DFT results

Q: What does HSEsol give for B3Mo [R-3m, rhombohedral]?
A: The calculated E_gap is 0.00 eV.

Task: estimate the GW (G0W0 from PBEsol) result for Al2Ba2O5 [Immm, orthorhombic].
Answer: calculated E_gap 4.31 eV

Q: What does sX-LDA give for ordered Na0.5Li0.5ScS2 [P3m1, trigonal] (-4.5% biaxial strain in the (0001) plane, other dimensions held)?
A: The calculated E_gap is 1.73 eV.

Q: What does HSE06 give for Ca4HfPtO8 [P2/m]?
A: The calculated E_gap is 3.03 eV.